Relaxed structures from a DFT study of B substituting for Si at the coincidence interface of C54 TiSi2(001) with N-terminated TiN(111)

They can include metastable forms and reference structures, such as a clean host or a free molecule. Learned potentials proposed many of the starting structures, and made any amorphous part.

A periodic cell (BN76Si79Ti97), relaxed in r2SCAN with the first 59 atoms held:
253
Lattice="11.873 4.1324 0 2.3153 12.3972 0 0.3063 0.0938 21.0042" pbc="T T T"
Ti 1.578 0.713 17.341
Ti 7.681 5.336 17.333
Ti 9.275 7.725 17.336
Ti 6.421 7.929 17.324
Ti 3.5 8.15 17.324
Ti 5.175 10.5 17.3
Ti 6.746 12.921 17.267
Ti 6.043 2.951 17.36
Ti 3.167 3.127 17.389
Ti 10.599 5.1 17.385
Ti 4.798 5.538 17.368
Ti 1.856 5.755 17.435
Ti 12.162 7.48 17.368
Ti 10.864 10.109 17.398
Ti 7.993 10.312 17.367
Ti 2.295 10.737 17.427
Ti 12.488 12.507 17.434
Ti 9.603 12.75 17.401
Ti 11.27 15.127 17.386
N 4.554 2.164 18.408
N 10.671 6.753 18.432
N 7.794 7.007 18.414
N 2.052 7.411 18.446
N 1.678 2.338 18.463
N 6.182 4.607 18.523
N 6.521 9.55 18.486
N 5.36 12.186 18.52
N 9.073 4.479 18.644
N 9.327 9.389 18.632
N 3.772 9.729 18.599
N 10.901 11.841 18.568
N 8.017 12.063 18.587
N 9.78 14.42 18.577
N 14.333 16.489 18.624
N 12.162 9.112 18.674
N 12.675 14.261 18.685
N 3.288 4.793 19.037
N 4.884 7.175 19.005
Ti 4.228 11.303 19.947
Si 6.691 12.444 19.869
Si 4.202 8.616 19.964
Ti 9.151 11.1 19.983
Si 9.044 5.598 20.117
Ti 6.818 7.095 20.14
Ti 11.35 15.359 20.13
Si 1.913 1.937 20.195
Ti 4.386 2.995 20.168
Si 6.701 4.378 20.225
Si 4.327 5.831 20.167
Ti 11.506 7.205 20.189
Si 9.211 8.439 20.199
Si 6.61 9.917 20.213
Si 9.079 14.273 20.209
Si 11.72 4.642 20.271
Ti 1.909 7.104 20.342
Si 11.635 9.757 20.302
Si 11.436 12.152 20.262
Si 13.279 13.705 20.264
Si 2.072 4.324 20.4
Ti 2.782 9.044 1.203
Si 7.548 11.8 1.221
Ti 5.232 13.236 1.175
Ti 9.969 4.931 1.29
Ti 5.219 4.971 1.307
Si 5.184 7.692 1.302
Ti 7.578 9.044 1.251
Si 5.198 10.556 1.27
Si 2.747 11.762 1.276
Ti 9.928 13.181 1.276
Si 12.335 14.662 1.34
Si 0.55 2.249 1.42
Si 5.266 2.229 1.401
Si 7.54 3.528 1.371
Si 2.874 3.568 1.406
Si 2.916 6.306 1.369
Si 7.675 6.343 1.374
Si 9.932 7.635 1.393
Si 9.968 10.414 1.353
Ti 12.385 9.069 1.465
Si 12.27 11.741 1.506
Si 2.79 7.677 3.446
Ti 5.206 9.094 3.395
Si 2.868 10.462 3.422
Si 7.63 10.466 3.361
Si 5.134 11.845 3.364
Ti 0.478 0.783 3.455
Si 2.89 2.176 3.458
Si 5.162 3.537 3.503
Si 9.891 3.548 3.491
Ti 2.827 4.946 3.526
Ti 7.578 4.933 3.517
Si 9.993 6.327 3.496
Si 5.243 6.371 3.48
Si 7.572 7.657 3.471
Ti 9.977 9.047 3.512
Si 9.939 11.776 3.495
Ti 7.543 13.185 3.468
Ti 12.295 13.232 3.489
Si 9.938 14.601 3.497
Si 12.289 7.649 3.555
Si 12.377 10.481 3.586
Si 6.429 8.42 5.535
Si 1.792 8.584 5.527
Si 4.008 9.762 5.549
Ti 6.401 11.157 5.46
Si 4.06 12.514 5.548
Ti 1.619 2.807 5.644
Si 11.108 5.463 5.572
Si 6.302 5.571 5.627
Si 8.736 9.779 5.577
Si 8.784 12.533 5.617
Ti 13.495 15.258 5.613
Si 3.948 1.454 5.651
Ti 6.354 2.868 5.715
Si 4.009 4.243 5.675
Si 8.794 4.257 5.657
Si 1.545 5.457 5.658
Ti 8.798 6.987 5.694
Ti 3.999 7.057 5.67
Si 11.183 8.475 5.682
Ti 11.157 11.087 5.741
Si 11.082 13.86 5.656
Si 1.769 7.207 7.445
Si 11.057 6.85 7.522
Si 6.301 9.817 7.583
Si 11.239 4.157 7.74
Ti 6.284 7.011 7.723
Si 8.353 8.531 7.688
Ti 3.999 11.178 7.669
Si 4.615 3.064 7.841
Si 3.77 5.709 7.772
Ti 8.682 11.075 7.762
Si 6.406 12.264 7.757
Si 11.006 12.603 7.773
Si 8.762 13.757 7.842
Ti 11.097 15.257 7.825
Si 2.284 1.467 7.916
Si 1.729 3.951 7.888
Si 6.623 4.415 7.888
Si 8.74 5.56 7.89
Si 13.402 14.018 7.858
Si 4.34 8.55 7.968
Si 11.457 10.266 8.314
Si 9.66 9.276 9.507
Si 7.881 7.022 9.569
B 5.279 7.545 9.633
Si 3.207 9.769 9.561
Ti 1.877 5.772 9.822
Ti 4.953 5.384 9.941
Si 3.91 12.302 9.929
Ti 12.568 12.526 9.893
Ti 6.11 2.861 10.023
Ti 3.154 3.006 9.979
Ti 10.476 5.111 9.96
Ti 12.085 7.58 9.966
Si 7.461 10.79 9.956
Ti 9.683 12.631 10.002
Si 11.335 15.133 10.276
N 12.023 4.206 11.019
N 3.324 4.793 11.018
N 4.974 7.201 10.98
N 4.579 2.197 11.133
N 10.691 6.735 11.128
N 2.014 7.408 11.075
N 12.327 9.14 11.14
N 6.63 9.717 11.073
N 8.144 11.957 11.139
N 1.648 2.469 11.155
N 9.119 4.283 11.203
N 6.231 4.532 11.168
N 9.423 9.39 11.224
N 3.613 9.803 11.236
N 11.038 11.819 11.187
N 5.151 12.229 11.177
N 12.554 14.191 11.202
N 9.849 14.376 11.17
N 7.841 6.989 11.256
Ti 3.371 6.505 12.246
Ti 5.087 8.906 12.203
Ti 3.071 1.509 12.327
Ti 9.249 6.032 12.342
Ti 6.315 6.22 12.336
Ti 10.822 8.408 12.343
Ti 7.923 8.679 12.345
Ti 2.121 9.032 12.34
Ti 12.355 10.804 12.303
Ti 7.542 3.682 12.413
Ti 4.664 3.901 12.403
Ti 1.868 4.128 12.363
Ti 12.131 5.855 12.363
Ti 9.566 11.041 12.394
Ti 6.586 11.344 12.352
Ti 3.732 11.477 12.422
Ti 8.208 13.661 12.355
Ti 11.112 13.422 12.482
Ti 12.837 15.801 12.455
N 1.568 0.76 13.638
N 6.062 2.934 13.629
N 3.175 3.157 13.638
N 10.597 5.099 13.619
N 7.7 5.322 13.623
N 4.788 5.556 13.592
N 1.919 5.779 13.61
N 12.198 7.513 13.62
N 9.305 7.71 13.607
N 6.404 7.933 13.553
N 3.536 8.134 13.554
N 10.913 10.093 13.645
N 8.024 10.329 13.598
N 5.143 10.516 13.573
N 12.519 12.477 13.641
N 6.746 12.958 13.624
N 2.271 10.712 13.651
N 9.623 12.714 13.65
N 11.285 15.111 13.674
Ti 4.563 2.229 14.85
Ti 7.776 6.981 14.835
Ti 4.913 7.2 14.81
Ti 6.517 9.588 14.831
Ti 3.643 9.807 14.841
Ti 5.248 12.193 14.834
Ti 1.676 2.436 14.882
Ti 11.932 4.149 14.914
Ti 9.081 4.374 14.885
Ti 6.177 4.602 14.908
Ti 3.312 4.834 14.886
Ti 10.67 6.758 14.872
Ti 2.031 7.398 14.911
Ti 12.295 9.165 14.882
Ti 9.41 9.384 14.874
Ti 11.029 11.769 14.935
Ti 8.154 11.975 14.853
Ti 12.666 14.159 14.911
Ti 9.776 14.391 14.893
N 6.643 11.248 16.049
N 3.06 1.49 16.08
N 7.572 3.653 16.123
N 4.667 3.886 16.129
N 1.802 4.101 16.135
N 12.071 5.817 16.116
N 9.184 6.047 16.118
N 6.271 6.258 16.104
N 3.406 6.472 16.14
N 10.793 8.453 16.111
N 7.891 8.652 16.076
N 5.026 8.844 16.064
N 2.142 9.073 16.147
N 9.504 11.057 16.147
N 3.773 11.456 16.117
N 8.261 13.675 16.087
N 12.4 10.826 16.169
N 11.135 13.45 16.158
N 12.772 15.819 16.156

A periodic cell (BN76Si79Ti97), relaxed in r2SCAN with the first 59 atoms held:
253
Lattice="11.873 4.1324 0 2.3153 12.3972 0 0.3063 0.0938 21.0042" pbc="T T T"
Ti 1.578 0.713 17.341
Ti 7.681 5.336 17.333
Ti 9.275 7.725 17.336
Ti 6.421 7.929 17.324
Ti 3.5 8.15 17.324
Ti 5.175 10.5 17.3
Ti 6.746 12.921 17.267
Ti 6.043 2.951 17.36
Ti 3.167 3.127 17.389
Ti 10.599 5.1 17.385
Ti 4.798 5.538 17.368
Ti 1.856 5.755 17.435
Ti 12.162 7.48 17.368
Ti 10.864 10.109 17.398
Ti 7.993 10.312 17.367
Ti 2.295 10.737 17.427
Ti 12.488 12.507 17.434
Ti 9.603 12.75 17.401
Ti 11.27 15.127 17.386
N 4.554 2.164 18.408
N 10.671 6.753 18.432
N 7.794 7.007 18.414
N 2.052 7.411 18.446
N 1.678 2.338 18.463
N 6.182 4.607 18.523
N 6.521 9.55 18.486
N 5.36 12.186 18.52
N 9.073 4.479 18.644
N 9.327 9.389 18.632
N 3.772 9.729 18.599
N 10.901 11.841 18.568
N 8.017 12.063 18.587
N 9.78 14.42 18.577
N 14.333 16.489 18.624
N 12.162 9.112 18.674
N 12.675 14.261 18.685
N 3.288 4.793 19.037
N 4.884 7.175 19.005
Ti 4.228 11.303 19.947
Si 6.691 12.444 19.869
Si 4.202 8.616 19.964
Ti 9.151 11.1 19.983
Si 9.044 5.598 20.117
Ti 6.818 7.095 20.14
Ti 11.35 15.359 20.13
Si 1.913 1.937 20.195
Ti 4.386 2.995 20.168
Si 6.701 4.378 20.225
Si 4.327 5.831 20.167
Ti 11.506 7.205 20.189
Si 9.211 8.439 20.199
Si 6.61 9.917 20.213
Si 9.079 14.273 20.209
Si 11.72 4.642 20.271
Ti 1.909 7.104 20.342
Si 11.635 9.757 20.302
Si 11.436 12.152 20.262
Si 13.279 13.705 20.264
Si 2.072 4.324 20.4
Ti 2.789 9.069 1.198
Ti 7.585 9.073 1.236
Si 7.555 11.823 1.203
Ti 5.244 13.254 1.16
Ti 5.231 4.999 1.3
Ti 9.977 4.954 1.28
Si 5.187 7.718 1.298
Si 9.976 10.445 1.345
Si 5.206 10.577 1.262
Si 2.758 11.776 1.266
Ti 9.937 13.208 1.268
Si 12.337 14.675 1.349
Si 0.548 2.28 1.396
Si 5.275 2.27 1.395
Si 2.892 3.603 1.389
Si 7.552 3.556 1.373
Si 2.929 6.343 1.374
Si 7.679 6.371 1.361
Si 9.943 7.668 1.383
Ti 12.398 9.11 1.442
Si 12.277 11.788 1.511
Si 7.618 10.502 3.341
Ti 0.468 0.821 3.415
Si 2.909 2.189 3.399
Si 7.562 7.712 3.43
Ti 5.19 9.128 3.392
Si 2.864 10.494 3.411
Si 5.128 11.877 3.354
Ti 7.561 13.213 3.435
Si 5.181 3.583 3.507
Si 9.921 3.596 3.487
Ti 2.835 4.976 3.51
Ti 7.589 4.976 3.512
Si 9.999 6.344 3.468
Si 5.248 6.4 3.47
Si 2.772 7.718 3.464
Si 12.286 7.697 3.484
Ti 9.991 9.08 3.499
Si 9.947 11.816 3.472
Ti 12.311 13.26 3.524
Si 9.958 14.633 3.501
Si 12.367 10.512 3.57
Ti 6.409 11.25 5.449
Ti 1.695 2.952 5.498
Si 6.435 8.484 5.524
Si 4 9.839 5.546
Si 8.73 9.85 5.499
Si 4.036 12.633 5.507
Si 3.992 1.537 5.581
Si 8.804 4.28 5.635
Si 1.567 5.557 5.601
Si 6.314 5.626 5.629
Si 11.169 5.766 5.594
Ti 8.741 7.022 5.58
Ti 4.041 7.123 5.639
Si 1.797 8.576 5.628
Si 8.799 12.598 5.586
Ti 13.52 15.31 5.594
Ti 6.37 2.932 5.711
Si 4.016 4.344 5.706
Si 11.134 8.281 5.739
Ti 11.132 11.113 5.721
Si 11.079 13.887 5.683
Si 8.416 8.57 7.52
Si 6.328 9.917 7.549
Si 2.09 1.67 7.617
Si 11.103 4.366 7.594
Si 13.124 11.293 7.582
Ti 6.348 7.092 7.697
Ti 8.694 11.114 7.7
Ti 3.95 11.337 7.664
Si 6.334 12.407 7.742
Si 4.684 3.137 7.84
Si 1.94 4.082 7.787
Si 8.871 5.632 7.796
Si 3.684 5.979 7.822
Si 10.994 12.558 7.806
Si 8.757 13.803 7.826
Ti 11.116 15.287 7.823
Si 6.713 4.51 7.906
Si 4.323 8.671 7.851
Si 11.303 9.44 7.901
Si 13.434 14.137 7.891
B 0.632 1.025 8.757
Si 8.183 7.085 9.52
Si 9.559 9.311 9.471
Si 3.26 9.773 9.579
Si 7.416 10.848 9.831
Ti 1.902 5.763 9.852
Ti 12.244 7.395 9.932
Si 5.8 8.197 9.856
Ti 12.552 12.604 9.947
Ti 6.129 2.931 10.012
Ti 3.239 3.083 9.976
Ti 10.579 5.06 10.005
Ti 4.989 5.54 9.967
Ti 9.658 12.651 9.99
Si 3.766 12.205 10.081
Si 11.319 15.148 10.281
N 6.56 9.557 10.784
N 3.354 4.832 11.007
N 4.595 2.211 11.125
N 1.717 2.444 11.149
N 10.744 6.707 11.094
N 5.016 7.234 11.114
N 1.998 7.413 11.085
N 12.347 9.107 11.076
N 11.032 11.804 11.135
N 8.092 11.906 11.101
N 9.122 4.269 11.234
N 6.232 4.573 11.17
N 7.876 6.971 11.217
N 9.447 9.357 11.201
N 5.112 12.195 11.199
N 12.546 14.195 11.216
N 9.84 14.381 11.162
N 14.273 16.487 11.238
N 3.608 9.778 11.291
Ti 3.082 1.481 12.302
Ti 9.264 6.017 12.337
Ti 3.374 6.497 12.257
Ti 10.863 8.387 12.282
Ti 12.345 10.792 12.286
Ti 6.582 11.299 12.344
Ti 8.205 13.643 12.325
Ti 7.538 3.674 12.421
Ti 4.674 3.912 12.397
Ti 1.877 4.126 12.363
Ti 12.14 5.828 12.409
Ti 6.362 6.216 12.378
Ti 7.951 8.637 12.354
Ti 4.992 8.849 12.403
Ti 2.104 9.017 12.363
Ti 9.56 11.022 12.363
Ti 3.733 11.429 12.517
Ti 11.093 13.403 12.481
Ti 12.812 15.77 12.498
N 6.054 2.919 13.621
N 3.184 3.145 13.627
N 10.601 5.091 13.638
N 7.718 5.308 13.634
N 4.795 5.55 13.606
N 1.918 5.769 13.605
N 12.206 7.508 13.61
N 9.316 7.703 13.589
N 6.426 7.918 13.589
N 3.518 8.12 13.607
N 10.908 10.078 13.618
N 8.015 10.306 13.57
N 5.151 10.506 13.624
N 12.503 12.458 13.642
N 9.609 12.694 13.638
N 6.744 12.923 13.601
N 1.583 0.753 13.661
N 2.254 10.695 13.694
N 11.263 15.087 13.693
Ti 4.563 2.216 14.843
Ti 7.778 6.972 14.84
Ti 4.926 7.18 14.836
Ti 9.405 9.38 14.846
Ti 6.521 9.576 14.846
Ti 8.149 11.949 14.827
Ti 5.25 12.18 14.844
Ti 1.682 2.436 14.881
Ti 11.932 4.147 14.936
Ti 9.079 4.371 14.887
Ti 6.181 4.585 14.917
Ti 3.309 4.823 14.893
Ti 10.673 6.764 14.873
Ti 2.031 7.385 14.909
Ti 12.287 9.156 14.873
Ti 3.64 9.802 14.892
Ti 11.021 11.758 14.93
Ti 12.651 14.137 14.934
Ti 9.769 14.373 14.892
N 3.061 1.487 16.081
N 7.574 3.642 16.125
N 4.667 3.876 16.124
N 1.8 4.1 16.134
N 12.07 5.822 16.117
N 9.189 6.043 16.119
N 6.276 6.248 16.113
N 3.406 6.465 16.147
N 10.788 8.456 16.109
N 7.897 8.646 16.078
N 5.031 8.833 16.081
N 9.5 11.049 16.144
N 6.647 11.243 16.054
N 3.772 11.454 16.136
N 8.255 13.662 16.082
N 2.136 9.063 16.158
N 12.398 10.82 16.165
N 11.126 13.439 16.162
N 12.77 15.812 16.162

A periodic cell (BN76Si79Ti97), relaxed in r2SCAN with the first 59 atoms held:
253
Lattice="11.873 4.1324 0 2.3153 12.3972 0 0.3063 0.0938 21.0042" pbc="T T T"
Ti 1.578 0.713 17.341
Ti 7.681 5.336 17.333
Ti 9.275 7.725 17.336
Ti 6.421 7.929 17.324
Ti 3.5 8.15 17.324
Ti 5.175 10.5 17.3
Ti 6.746 12.921 17.267
Ti 6.043 2.951 17.36
Ti 3.167 3.127 17.389
Ti 10.599 5.1 17.385
Ti 4.798 5.538 17.368
Ti 1.856 5.755 17.435
Ti 12.162 7.48 17.368
Ti 10.864 10.109 17.398
Ti 7.993 10.312 17.367
Ti 2.295 10.737 17.427
Ti 12.488 12.507 17.434
Ti 9.603 12.75 17.401
Ti 11.27 15.127 17.386
N 4.554 2.164 18.408
N 10.671 6.753 18.432
N 7.794 7.007 18.414
N 2.052 7.411 18.446
N 1.678 2.338 18.463
N 6.182 4.607 18.523
N 6.521 9.55 18.486
N 5.36 12.186 18.52
N 9.073 4.479 18.644
N 9.327 9.389 18.632
N 3.772 9.729 18.599
N 10.901 11.841 18.568
N 8.017 12.063 18.587
N 9.78 14.42 18.577
N 14.333 16.489 18.624
N 12.162 9.112 18.674
N 12.675 14.261 18.685
N 3.288 4.793 19.037
N 4.884 7.175 19.005
Ti 4.228 11.303 19.947
Si 6.691 12.444 19.869
Si 4.202 8.616 19.964
Ti 9.151 11.1 19.983
Si 9.044 5.598 20.117
Ti 6.818 7.095 20.14
Ti 11.35 15.359 20.13
Si 1.913 1.937 20.195
Ti 4.386 2.995 20.168
Si 6.701 4.378 20.225
Si 4.327 5.831 20.167
Ti 11.506 7.205 20.189
Si 9.211 8.439 20.199
Si 6.61 9.917 20.213
Si 9.079 14.273 20.209
Si 11.72 4.642 20.271
Ti 1.909 7.104 20.342
Si 11.635 9.757 20.302
Si 11.436 12.152 20.262
Si 13.279 13.705 20.264
Si 2.072 4.324 20.4
Ti 2.787 9.04 1.21
Si 7.551 11.793 1.229
Ti 5.233 13.22 1.176
Ti 9.971 4.922 1.294
Ti 5.226 4.972 1.296
Si 5.189 7.688 1.302
Ti 7.578 9.042 1.258
Si 5.203 10.551 1.269
Si 2.752 11.751 1.274
Ti 9.932 13.171 1.272
Si 0.546 2.247 1.407
Si 5.265 2.195 1.377
Si 7.547 3.515 1.369
Si 2.89 3.566 1.381
Si 2.925 6.317 1.361
Si 7.677 6.335 1.366
Si 9.931 7.628 1.393
Si 9.975 10.406 1.355
Si 12.344 14.647 1.352
Ti 12.394 9.073 1.455
Si 12.274 11.748 1.512
Ti 0.503 0.779 3.435
Si 2.888 2.17 3.412
Si 5.224 3.514 3.432
Ti 5.218 9.093 3.388
Si 2.897 10.463 3.426
Si 7.619 10.457 3.39
Si 5.182 11.819 3.379
Si 9.914 3.538 3.506
Ti 2.838 4.936 3.471
Ti 7.596 4.919 3.51
Si 10.002 6.32 3.504
Si 5.246 6.364 3.483
Si 7.592 7.639 3.458
Si 2.824 7.652 3.474
Si 12.283 7.651 3.526
Ti 9.99 9.036 3.51
Si 9.963 11.764 3.485
Ti 7.564 13.178 3.475
Ti 12.348 13.215 3.523
Si 9.988 14.576 3.489
Si 12.401 10.476 3.585
Si 4.054 4.132 5.509
Si 6.388 8.341 5.495
Si 8.763 9.784 5.54
Si 4.076 12.5 5.491
Si 3.98 1.582 5.582
Ti 1.637 2.807 5.563
Si 1.592 5.463 5.623
Si 6.289 5.489 5.615
Si 11.139 5.451 5.561
Si 1.86 8.563 5.602
Si 4.027 9.757 5.571
Ti 6.426 11.111 5.56
Si 8.815 12.495 5.602
Ti 13.525 15.236 5.636
Ti 6.398 2.816 5.678
Si 8.819 4.241 5.661
Ti 8.783 6.976 5.697
Si 11.216 8.456 5.707
Ti 11.157 11.062 5.728
Si 11.118 13.824 5.678
Ti 3.994 6.943 5.772
Si 10.975 6.803 7.536
Si 1.836 7.162 7.488
Si 8.003 8.726 7.536
Si 5.531 9.387 7.529
Si 2.55 1.462 7.663
Si 3.515 4.855 7.687
Ti 6.292 6.949 7.655
Ti 8.847 11.055 7.732
Ti 3.993 11.346 7.684
Si 4.75 2.76 7.814
Si 11.2 4.156 7.751
Si 11.127 12.532 7.8
Si 8.928 13.691 7.805
Ti 11.146 15.23 7.836
Si 1.445 3.721 7.902
Si 6.621 4.358 7.874
Si 8.702 5.547 7.892
Si 13.515 13.98 7.913
Si 6.415 11.708 8.053
B 3.802 6.714 8.196
Si 11.44 10.112 8.279
Si 8.018 7.135 9.531
Si 4.872 7.888 9.455
Si 9.491 9.212 9.493
Si 3.544 9.747 9.513
Ti 1.875 5.781 9.785
Ti 3.169 3.078 9.92
Ti 4.912 5.445 9.906
Ti 6.109 2.885 10.024
Ti 10.455 5.114 9.963
Ti 12.067 7.582 10.028
Si 7.485 10.785 9.964
Si 3.877 12.285 9.983
Ti 12.529 12.544 9.962
Ti 9.689 12.633 10.003
Si 11.329 15.135 10.284
N 3.309 4.819 11.015
N 4.566 2.215 11.117
N 1.65 2.472 11.113
N 12 4.21 11.059
N 6.207 4.558 11.148
N 10.672 6.734 11.147
N 4.942 7.18 11.101
N 1.996 7.417 11.078
N 6.62 9.712 11.07
N 8.147 11.956 11.139
N 9.107 4.285 11.209
N 7.825 6.995 11.232
N 12.312 9.152 11.164
N 9.428 9.395 11.238
N 11.038 11.82 11.18
N 5.134 12.245 11.205
N 12.557 14.196 11.206
N 9.843 14.383 11.168
N 3.59 9.859 11.258
Ti 3.064 1.527 12.302
Ti 9.23 6.036 12.344
Ti 6.309 6.234 12.312
Ti 3.347 6.502 12.263
Ti 7.906 8.678 12.343
Ti 5.065 8.903 12.276
Ti 2.129 9.054 12.329
Ti 12.349 10.8 12.316
Ti 8.2 13.667 12.343
Ti 7.527 3.694 12.41
Ti 4.654 3.909 12.393
Ti 1.855 4.126 12.363
Ti 12.119 5.855 12.377
Ti 10.802 8.416 12.357
Ti 9.57 11.045 12.394
Ti 6.579 11.342 12.353
Ti 3.724 11.489 12.456
Ti 11.107 13.432 12.5
Ti 12.828 15.804 12.461
N 1.567 0.776 13.647
N 6.052 2.942 13.621
N 3.17 3.162 13.63
N 10.588 5.106 13.624
N 7.689 5.326 13.625
N 4.784 5.558 13.594
N 1.908 5.776 13.619
N 12.193 7.518 13.623
N 9.295 7.71 13.613
N 6.403 7.933 13.562
N 3.524 8.138 13.569
N 8.017 10.331 13.6
N 5.141 10.527 13.591
N 12.514 12.484 13.644
N 9.613 12.721 13.648
N 6.74 12.965 13.615
N 10.905 10.097 13.654
N 2.26 10.718 13.665
N 11.274 15.117 13.675
Ti 4.557 2.235 14.844
Ti 7.767 6.984 14.834
Ti 4.91 7.199 14.815
Ti 6.511 9.594 14.842
Ti 5.248 12.198 14.834
Ti 1.677 2.442 14.883
Ti 11.926 4.158 14.92
Ti 9.076 4.376 14.881
Ti 6.174 4.602 14.912
Ti 3.302 4.834 14.886
Ti 10.669 6.764 14.878
Ti 2.025 7.405 14.912
Ti 12.29 9.169 14.885
Ti 9.404 9.386 14.875
Ti 3.638 9.813 14.852
Ti 11.02 11.775 14.942
Ti 8.151 11.98 14.852
Ti 12.657 14.163 14.919
Ti 9.767 14.395 14.889
N 3.059 1.492 16.083
N 7.57 3.655 16.123
N 4.663 3.888 16.128
N 1.8 4.103 16.138
N 12.07 5.821 16.117
N 9.181 6.048 16.117
N 6.268 6.258 16.106
N 3.403 6.473 16.14
N 10.788 8.455 16.115
N 7.889 8.653 16.078
N 5.023 8.844 16.068
N 2.139 9.076 16.15
N 9.5 11.058 16.149
N 6.643 11.252 16.052
N 3.771 11.459 16.121
N 8.257 13.677 16.087
N 12.397 10.83 16.17
N 11.13 13.453 16.159
N 12.771 15.822 16.159
